compound  space group  functional  result
triclinic Cu2BaSb2Se6  P-1  r2SCAN+rVV10  avg. Bader charge (Ba) 1.49 e; avg. Bader charge (Cu) 0.37 e; avg. Bader charge (Sb) 0.98 e; avg. Bader charge (Se) -0.70 e
cubic MnZnCs2Cl6  Fm-3m  r2SCAN+U+rVV10  computed minimum direct band gap 2.64 eV